{"formula": "sphalerite-type Al0.75Sc0.25N with Hf occupying 18.8% of the cation sublattice and compensating vacancies occupying 6.25% of it", "case": "zero pressure, one Al24Sc12Hf9N48 SQS", "xc": "r2SCAN+rVV10", "volume per cation site [Å³]": 24.32}
{"formula": "polar Pca2₁ phase of Hf0.5Zr0.5O2 with 12.5 cat.% Sc and compensating vacancies on 3.12% of O sites", "case": "σ = 0, Hf14Zr14Sc4O62 SQS (one configuration), homogeneous P reversal through P4_2/nmc", "xc": "r2SCAN+rVV10", "volume per cation site (at the transition state) [Å³]": 33.29, "calculated band gap (at the transition state) [eV]": 4.31}
{"formula": "polar Pca2₁ phase of Hf0.5Zr0.5O2 with 12.5 cat.% La and compensating vacancies on 3.12% of O sites", "case": "zero pressure, one Hf14Zr14La4O62 SQS", "xc": "r2SCAN+rVV10", "volume per cation site [Å³]": 34.87, "mean polar displacement of the anions from their fluorite sites [Å]": 0.224}
{"formula": "P42/nmc tetragonal ZrO2, Ni on 3.12% of cation sites, compensating O vacancies on 1.56% of O sites", "case": "zero pressure, one Zr31NiO63 SQS", "xc": "r2SCAN+rVV10", "volume per cation site [Å³]": 33.41, "net spin moment of the cell (from a start with parallel spins) [μB]": 2}
{"formula": "polar orthorhombic (Pca21) HfO2", "case": "(011) film at -2% biaxial strain", "xc": "r2SCAN+rVV10", "volume per cation site [Å³]": 32.37, "mean polar displacement of the anions from their fluorite sites [Å]": 0.298, "mean in-plane stress (positive if tensile) [GPa]": -8.5}
{"formula": "polar orthorhombic (Pca21) HfO2 with La on 6.25% of the cation sites and F on 3.12% of the anion sites", "case": "stress-free, one Hf30La2O62F2 SQS, homogeneous ferroelectric reversal, oxygen shifting across the cation planes via the Pbcm phase", "xc": "r2SCAN+rVV10", "volume per cation site (at the transition state) [Å³]": 33.32, "calculated band gap (at the transition state) [eV]": 4.66}
{"formula": "sphalerite-type GaN with Gd occupying 50% of the cation sublattice", "case": "zero pressure, one Ga24Gd24N48 SQS", "xc": "r2SCAN+rVV10", "volume per cation site [Å³]": 29.27}
{"formula": "wurtzite AlN doped with 8.33% B on the cation sites", "case": "(0001)-oriented film at -1% biaxial strain, single Al44B4N48 special quasirandom structure, lowest unconstrained polarization-switching path found for 48 formula units", "xc": "r2SCAN+rVV10", "volume per cation site (at the transition state) [Å³]": 19.96, "c/a ratio (at the transition state)": 1.656, "calculated band gap (at the transition state) [eV]": 4.70}